Computed values

At the rev-vdW-DF2 level, TlScO₂ (Pmmn, #59) shows a ΔH_f of -2.56 eV per atom.

According to r²SCAN+rVV10, Ba4GeSiSe8 (Pmc21) has a ΔH_f of -1.63 eV per atom.

According to r2SCAN meta-GGA, TaVB₃ (Cmcm, #63) has a ΔH_f of -0.81 eV per atom.

According to r2SCAN meta-GGA, Pr₅Si₄ (P4₁2₁2, #92) has a ΔH_f of -0.75 eV per atom.